compound, case, functional, remark, "Hf 4f7/2 core ionization energy (relative to the vacuum level of the surface with no adsorbate, calibrated using one experimental peak) [eV]"
hydroxylated (-111) surface of monoclinic HfO2 with 2.3 terminal and 2.3 bridging OH groups per nm², "surface Hf atom (bonded to 6 O, and to C of the adsorbate; 1.6 Å below the adsorbate-free surface's top heavy atom) beside intact adsorbed AlEt3, coverage 0.76 per nm²", r2SCAN ΔSCF on r2SCAN+rVV10 geometries, "its lab check passed, but had no case like this; its calibration, in a metal, may not carry over; a bond of the surface opens; less sure for a transition metal in a compound", 21.35
"hydroxylated α-cristobalite SiO2(101) (single silanols, 4.9 OH/nm²)", "Hf atom (in C10H10ClHf; bonded to Cl and 10 C, and to O of the surface) of the adsorbed product of the step O-H* + HfCp2Cl2 → O-Hf(C5H5)2Cl* + HCl, coverage 0.61 per nm²", PBEsol ΔSCF on r2SCAN+rVV10 geometries, "its lab check passed, but had no case like this; its calibration, in a metal, may not carry over; the product may have lower forms; less sure for a transition metal in a compound", 22.05